Computed values

Ru2Al2Ge in P-3m1, no. 164 by DFT-r2SCAN => calculated E_gap 0.0 eV
PtNbNBr4 in P4, no. 75 by r²SCAN+rVV10 => calculated E_gap 0.3 eV
Cs3Tl(TeO3)2 in P-3, no. 147 by DFT-HSE06 => calculated E_gap 3.6 eV
HfNI in Pmmn by DFT-HSE06 => calculated E_gap 2.6 eV